Calculated properties

6-atom Fe cluster on the bare TaC(100) surface, lowest-lying isomer found, unreacted with the support | r2SCAN+rVV10 (remark: this method missed its lab check; a larger cell may hold a lower, longer shape) | energy gain per atom on clustering of isolated adatoms (positive if clustering is favorable): 0.74 eV | energy to remove one atom from the cluster as an isolated adatom: 0.80 eV | E/atom above the bulk metal: 0.95 eV | energy released per atom on forming the adsorbed cluster from free gas-phase atoms (positive if exothermic): 3.93 eV | energy required to break up into separate 4- and 2-atom clusters on the surface: 0.87 eV | energy required to break up into separate 3- and 3-atom clusters on the surface: 1.53 eV
Bi_4 cluster on monolayer MoSe2, lowest-lying isomer found, unreacted with the support | rev-vdW-DF2 (remark: the same calculation in r2SCAN+rVV10 missed its lab check) | energy gain per atom on clustering of isolated adatoms (positive if clustering is favorable): 2.01 eV | energy to remove one atom from the cluster as an isolated adatom: 3.25 eV | energy released per atom on forming the adsorbed cluster from free gas-phase atoms (positive if exothermic): 2.41 eV | energy required to break up into separate 2- and 2-atom clusters on the surface: 2.89 eV